DFT results

Formula & Symmetry & System & Method & Result \\
\hline
B1 NbC(100) & - & - & BEEF-vdW, on RPBE's structures & E_ads(H) from BEEF-vdW 0.43 eV; E_ads(N) from BEEF-vdW 0.08 eV; BEEF-vdW adsorption energy of H relative to that of N 0.35 eV \\
Zr3ON & C2/m & (131) surface, slab: large & BEEF-vdW, on RPBE's structures & E_ads(H) from BEEF-vdW -0.60 eV \\